Calculated properties

Calculations on triclinic C$_{11}$H$_{16}$BrClNOPt (space group No. 2) with r²SCAN+rVV10 yield a computed direct gap E$_{g}$,dir with spin-orbit coupling included of 2.43 eV.

With r²SCAN+rVV10, we obtain for tetragonal Ce$_{4}$O$_{4}$I$_{3}$Br (space group No. 99) a width of the fully spin-polarized energy window below the VBM of 2.49 eV and an opposite-spin conduction band edge above the CBM of 0.61 eV.

Calculations on tetragonal La-Mg compound La$_{4}$Mg (space group No. 139) with r²SCAN yield a La 5d orbital occupancy per atom of 2.4, an occupied La 5d band center relative to the Fermi level of -0.94 eV, a La 4f orbital occupancy per atom of 0.1 and an occupied La 4f band center relative to the Fermi level of -0.64 eV.

Calculations on monoclinic Zr$_{6}$CO$_{2}$N$_{3}$ (space group No. 12) with r²SCAN yield a free-carrier plasma energy without interband screening of 4.94 eV, a minimum Drude plasma frequency over polarization directions of 4.42 eV, a position of the lowest plasmon resonance of 15.27 eV, a localized surface plasmon resonance quality factor −ε$_{1}$/ε$_{2}$ at 633 nm of 1.7, a total solar absorptance of an opaque surface of 25 % and a luminous transmittance T$_{lum}$ for a 10 nm thin film of 40 %.